DFT results

AgAl3Ni2 [P4/mmm]; MACE-MPA-0 (machine-learned potential); shear modulus (Hill average) 48.41 GPa; Young's modulus (Hill average) 128.7 GPa; elastic constant C11 185.5 GPa; elastic constant C12 101.6 GPa; elastic constant C13 101.5 GPa; elastic constant C33 154.3 GPa
Ir3Ti4, (10-10)-cut slab, ca. 13 Å thick, outermost titanium exchanged for zirconium; HISS; work function 3.3 eV